AuCu4Sn (F-43m), In substituting for Sn, 1 in 4
functional: r2SCAN meta-GGA
remark: doubtful
substitutional energy: -0.42 eV

Cs2MgCdP2 (P-4m2), Sb substituting for Cd, 1 in 8
functional: GGA-PBEsol
substitutional energy: 1.87 eV

WZ GaAs, substitutional bismuth impurity at the gallium site, 1 in 18
functional: HSE06 hybrid DFT
substitutional energy: 2.47 eV

SiO2 (P6322), Se substituting for Si, 1 in 12
functional: GGA-PBEsol
substitutional energy: 8.41 eV